Computed values

[r2SCAN meta-GGA] CsMgCl₃·6H₂O in C2/c: formation energy = -1.34 eV per atom
[r2SCAN meta-GGA] Ni₂IrZn₄ in I4/mmm: formation energy = -0.24 eV per atom
[r2SCAN+rVV10] Rb₃K₃CdBr₈ in R3̄m: formation energy = -1.78 eV per atom
[r2SCAN+rVV10] TlGa₄I₅ in Immm: formation energy = -0.35 eV per atom
[r2SCAN meta-GGA] La₂Ir₃PdAs₄ in P4̄m2: formation energy = -0.93 eV per atom
[r2SCAN meta-GGA] Sc₂PtSb in Amm2: formation energy = -1.14 eV per atom
[r2SCAN meta-GGA] Pd₈Pt₂Ga in C2/m: formation energy = -0.20 eV per atom
[r2SCAN meta-GGA] La₆Ga₂Bi in Immm: formation energy = -0.57 eV per atom
[r2SCAN meta-GGA] Ni₆ZnIn in P4/mmm: formation energy = -0.07 eV per atom
[r2SCAN+rVV10] Ba₂In₂Sb₂P in P1̄: formation energy = -0.77 eV per atom
[r2SCAN+U+rVV10] Sr₂MnCl₆ in P2₁/c: formation energy = -2.45 eV per atom
[r2SCAN meta-GGA] RaSiH6 in R-3m: formation energy = -0.27 eV per atom
[r2SCAN meta-GGA] V₅WMo₆ in Immm: formation energy = -0.13 eV per atom
[r2SCAN+rVV10] AgCuCl4 in C2/c: formation energy = -0.68 eV per atom
[r2SCAN meta-GGA] Dy4Ni2InGe4 in C2/m: formation energy = -0.87 eV per atom
[r2SCAN meta-GGA] MnNbPdSe₄ in Cm: formation energy = -0.71 eV per atom
[r2SCAN+U] Ba₂Pb₂YCu₃O₈ in P222₁: formation energy = -1.98 eV per atom
[r2SCAN+rVV10] C15H10Br4N2 in P-1: formation energy = 0.09 eV per atom
[r2SCAN meta-GGA] PtCuIn₄ in P4/mmm: formation energy = -0.34 eV per atom
[r2SCAN meta-GGA] NaLiRhCl₆ in P3̄1c: formation energy = -1.28 eV per atom
[r2SCAN meta-GGA] SrNi₂P₄ in I4/mmm: formation energy = -0.73 eV per atom
[r2SCAN meta-GGA] Ce₃WN₆ in Cmc2₁: formation energy = -1.43 eV per atom
[r2SCAN+rVV10] Rb₃Ge₂I₇ in I4/mmm: formation energy = -1.00 eV per atom
[r2SCAN meta-GGA] Ca₃AlN₃ in Cmcm: formation energy = -1.11 eV per atom
[r2SCAN+rVV10] V₃Te₄Se₂ in C2/m: formation energy = -0.59 eV per atom
[r2SCAN meta-GGA] SrLa₂Rh in R3m: formation energy = -0.45 eV per atom
[r2SCAN meta-GGA] LiCmTi₂O₆ in Pmc2₁: formation energy = -3.29 eV per atom
[r2SCAN meta-GGA] Bi₂CuNbO₆ in P2₁/c: formation energy = -1.69 eV per atom
[r2SCAN meta-GGA] LaCo₁₂B₆ in R3̄m: formation energy = -0.24 eV per atom
[r2SCAN+rVV10] Tl3CePu2Te6 in C2/m: formation energy = -1.11 eV per atom
[r2SCAN+rVV10] C₄H₈Cl₄O₂Re in C2/c: formation energy = -0.54 eV per atom
[r2SCAN+rVV10] In₂GaNpBr₆ in R3: formation energy = -1.11 eV per atom